First-principles data

Li2PdH2 [I4/mmm] was studied in r2SCAN, where its field gradient Vzz (Li) equals 0.02 ×10²¹ V/m², its field gradient Vzz (Pd) equals -12.6 ×10²¹ V/m², its field gradient's asymmetry (Pd) equals 0.00, its quadrupole coupling size (Pd) equals 202 MHz, its highest NQR line (Pd) equals 60.5 MHz and its field gradient Vzz (H) equals 0.98 ×10²¹ V/m².
Within r2SCAN, Hf$_{2}$MnRu [No. 123] is found to have a reflectance (450 nm) of 50 %, a reflectance (550 nm) of 51 %, a reflectance (633 nm) of 53 % and a reflectance (650 nm) of 55 %.
RbLiErCl5 [C2/c] was studied in r2SCAN+rVV10 (remark: 4f levels left out), where its energy above hull equals 38 meV/atom and its density equals 3.16 g/cm³.
Within r2SCAN, Ho$_{6}$Ni$_{2}$Sn [No. 71] is found to have a nearest neighbours (Ni–Ni) of 2.51 Å, a nearest neighbours (Ho–Ni) of 2.68 Å and a nearest neighbours (Ho–Sn) of 3.04 Å.